Crystal; Space group; System; Functional; Remark; Lowest of the three local vibrational mode energies of I (host atoms fixed) [meV]; Second-lowest of the three local vibrational mode energies of I (host atoms fixed) [meV]; Energy of the highest of the three local vibrational modes of I in a frozen host lattice [meV]
IrAl; Pm-3m, cubic; I bound to the Ir vacancy, I coordinated by 8 Al and 6 Ir; r2SCAN meta-GGA; the real crystal is probably full of vacancies, unlike this ideal one; 17; 17; 17
TiSi; Pnma; interstitial I, another low site, I takes a site of Si and pushes that atom out, I next to 7 Ti and 3 Si, host Si displaced off the lattice sites, 0.24 Å from the nearest ideal Si site; r2SCAN meta-GGA; -; 20; 22; 23
TiC; Fm-3m, cubic; I bound to the Ti vacancy, I at a site neighboring 6 C; r2SCAN meta-GGA; -; 19; 19; 19
TiAlN2; I4_1/amd, tetragonal; I bound to the Ti vacancy, I in a 6N+3Ti shell, one Al atom on an Ti site; r2SCAN meta-GGA; -; 22; 26; 27
TaN; P-6m2; I migration by the interstitial mechanism, at rest I takes a site of N and pushes that atom out, at the highest saddle for diffusion in three dimensions, I next to 2 N and 3 Ta, host N displaced off the lattice sites; r2SCAN meta-GGA; -; 34; 36; 42